Computed values

Calculations on a surface Ir atom (bonded to H and 9 Ir; level with the adsorbate-free surface's top heavy atom; one of 2 alike) beside reacted PH3 (split into PH2 (on Ir) and H (on Ir)) on bare Ir(111) (coverage 0.98 per nm²) with r2SCAN ΔSCF on r2SCAN+rVV10 geometries (remark: its lab check passed, but had no case like this; other products may be lower) yield an Ir 4f7/2 core-level binding energy (CLBE, Fermi-level reference, aligned to one measured peak) of 60.30 eV, an Ir 4f7/2 relative binding energy (substrate line set to zero) of -0.51 eV, an initial-state term of ΔEB(Ir 4f7/2) relative to the substrate line of -0.50 eV and a ΔBE_final(Ir 4f7/2) vs. substrate peak of -0.01 eV.